Computed values

When Cs1 Se3 Tm1 Zn1 [Cmcm] is calculated with r2SCAN+rVV10, the enthalpy of formation is -1.66 eV per atom.